Computed values

At the WC level, the (111) surface of fluorite-type CoSi2 in Fm-3m (9.2 Å film) shows a calculated electronic band gap of 0.00 eV.
According to PBEsol0, Ga₃Al₂InN₆ (gallium aluminum indium nitride) in P31m has a calculated electronic band gap of 4.02 eV.
At the DFT-PBEsol level, W2Ag in Fmmm shows a calculated electronic band gap of 0.00 eV.
According to HSE06@PBE, LiPN₂(110) in I4̄2d (4.8-Å-thick slab) has a calculated electronic band gap of 4.29 eV.